When vanadium substituting for tin in BaB2SnO6 (R-3, No. 148) (1 of 4 replaced) is calculated with HSE06, the calculated gap between the highest occupied and lowest unoccupied levels is 3.109 eV, the total spin moment per cell is 1 μB and the maximum site-projected spin moment is 0.988 μB.

When PbSnIn2Au8Sb4 (Cmmm, No. 65) is calculated with r2SCAN, the average volume per atom is 23 Å³/atom.

When a neutral magnesium antisite on the strontium site (next to 7 Zn) in ordered SrMg0.25Zn0.75 (Pmm2, No. 25) (32-site supercell, all Δμ = 0 relative to the elemental phases) is calculated with PBEsol, the defect formation enthalpy ΔHf is 0.5 eV.

We ran PBEsol on manganese substituting for bismuth in rhombohedral FeBiO3 (1 of 6 replaced) and found that its energy of substitution is 0.3 eV.

We ran PBE0 on Mg2SrH6 (P4/mmm, No. 123) and found that its calculated maximum gap around the Fermi energy is 4.441 eV and its calculated gap between the highest occupied and lowest unoccupied levels is 4.441 eV.

When a neutral hydrogen monovacancy in ScNaCs2H6 (Fm-3m, No. 225) (40-site supercell, all Δμ = 0 relative to the elemental phases) is calculated with LDA (remark: doubtful: it includes the strain energy of another functional's geometry), the defect formation enthalpy ΔHf is 1.5 eV.

We ran HSEsol on a (100) film of BaPdGe3 (about 9 Å thick, with Pt for the outermost Pd) and found that its calculated band gap is 0.0 eV.

When the (001) surface of Cs2PdH2 (Pnnm) (10.8 Å film) is calculated with optB88-vdW, the electron affinity χ is 1.5 eV.

We ran r2SCAN+D3(BJ) on a sheet of Cu2HfSe3 (P21/m) (2 layers) and found that its ionization energy is 4.9 eV.

We ran HSE06 on arsenic substituting for silicon (site 2 of 5) in GeSi5 (P-6m2, No. 187) (1 of 40 replaced) and found that its calculated gap between the highest occupied and lowest unoccupied levels is 0.000 eV.

We ran HSE06 on a neutral lutetium self-interstitial in Lu4Ca3O9 (R3, No. 146) (32 atoms/cell) (remark: doubtful: the moment doesn't fit the electron count, so bands are partly filled on this k-mesh) and found that its calculated maximum gap around the Fermi energy is 3.859 eV, its calculated gap between the highest occupied and lowest unoccupied levels is 0.000 eV, its total spin moment per cell is 1.5 μB and its maximum site-projected spin moment is 0.150 μB.

When the (110) facet of ordered PdIn0.75Al0.25 (P4/mmm, No. 123) (thickness t = 8.9 Å) is calculated with HSE12 (remark: doubtful: it includes the strain energy of another functional's geometry), the surface energy per unit area is 1.0 J m⁻².

When Ir substituting for Pt (next to 4 Pt and 8 W) in WPt (Amm2) (1 in 18) is calculated with LDA, the mean density of states in a window of roughly ±0.4 eV centred on EF is 0.612 states/eV per atom.

We ran HSE06 on a film with its surfaces parallel to the (010) planes of Pb2CaTe3 (thickness t ≈ 10 Å) and found that its ionization energy is 4.7 eV.

We ran rVV10 on a neutral tungsten self-interstitial in MoWV2S8 (P-6m2, No. 187) (36-site supercell, all Δμ = 0 relative to the elemental phases) and found that its defect formation enthalpy ΔHf is 1.6 eV.

We ran HSE06 on NbPd14Zn (P4/mmm) (remark: doubtful: the average over energy may be far from the value at the Fermi level itself, and can even change the other way) and found that its mean density of states in a window of roughly ±0.4 eV centred on EF is 0.605 states/eV per atom.

We ran HSE06 on zircon-type HfSiO4 and found that its calculated maximum gap around the Fermi energy is 7.226 eV and its calculated gap between the highest occupied and lowest unoccupied levels is 7.226 eV. In experiments on HfSiO4 (amorphous), the band gap is 6.0 eV.

When Cd4Mg2S3Se3 (P3m1, No. 156) is calculated with r2SCAN, the a-axis length is 4.208 Å and the cell parameter along the c axis is 20.51 Å.

When B substituting for C in a sheet of Sc4C2F3 (1 in 8) is calculated with HSE06 (remark: doubtful), the electron work function is 3.4 eV.

When CsFrTeCl6 (F-43m, No. 216) is calculated with HSE06, the Fr2TeCl6–Cs2TeCl6 mixing energy (Fm-3m endmembers as reference) is 0.342 meV per atom.

We ran r2SCAN+SOC on PdAu (Pmma) and found that its mean density of states in a window of roughly ±0.2 eV centred on EF is 0.655 states/eV per atom and its avg. Fermi velocity vF is 3.815 10⁵ m/s.

When a nanosheet of TlRuOCl4 (C2/m, No. 12) (1 ML) is calculated with LDA, the electron work function is 6.7 eV.

When the (11-20) facet of VTa3N4 (P-6m2, No. 187) (thickness t = 5.8 Å) is calculated with r2SCAN+D3(BJ), the maximum site-projected spin moment is 1.113 μB.

We ran HSE06 on the (11-20) surface of Rb2NaMnH6 (P-3m1) (5.9 Å film) (remark: doubtful: two programs disagree under PBEsol) and found that its maximum site-projected spin moment is 1.763 μB.

We ran PET-OMAD-S (machine-learned potential) on YGaN2 (P3121) and found that its average volume per atom is 14 Å³/atom.

When nitrogen substituting for oxygen (site 4 of 6) in RuLaCa2O6 (Pc, No. 7) (1 of 24 replaced) is calculated with r2SCAN (remark: not the ground state), the total spin moment per cell is 9 μB and the maximum site-projected spin moment is 1.787 μB.

When a film with its surfaces parallel to the (100) planes of SnInAu2 (approximately 8 Å in thickness, {11-20}-oriented in the parent hexagonal frame, antimony in place of the outermost indium) is calculated with PBEsol, the mean density of states in a window of roughly ±0.2 eV centred on EF is 0.432 states/eV per atom.

We ran r2SCAN on Ga3BN2P2 (P3m1, No. 156) and found that its a-axis length is 3.341 Å and its cell parameter along the c axis is 11.27 Å.

When Nb3Ti2CN4 (P-6m2, No. 187) is calculated with PBEsol, the mean density of states in a window of roughly ±0.4 eV centred on EF is 0.483 states/eV per atom.

When a neutral silicon monovacancy (site 1 of 3) in ordered Ge1.5Si1.5N4 (Cc, No. 9) (28 atoms/cell) is calculated with LDA, the total spin moment per cell is 4.002 μB and the maximum site-projected spin moment is 0.608 μB.

When the (110) surface of CuGaOS (P21/c) (8.9 Å film) is calculated with rMS-RPBEl, the electron affinity χ is 3.7 eV.

When As substituting for Li in ferroelectric LiNbO3 (R3c) (1 in 8) is calculated with r2SCAN+D3(BJ) (remark: doubtful: the moment doesn't fit the electron count, so bands are partly filled on this k-mesh), the total spin moment per cell is 0.741 μB and the maximum site-projected spin moment is 0.138 μB.